Compound	Space group	System	Method	Remark	Result
Cr5Al	P4/mmm, No. 123	(110) face, slab thickness = 4.1 Å	DFT (r2SCAN)	doubtful	work function 4.60 eV
Ru2PtGa3	P4/mmm, No. 123	-	DFT (PBEsol)	-	elastic constant C33 337.4 GPa; elastic constant C44 76.77 GPa; Poisson's ratio (Hill average) 0.338; longitudinal speed of sound in a polycrystal 5.116 km/s; transverse speed of sound in a polycrystal 2.530 km/s; elastic Debye temperature 353.2 K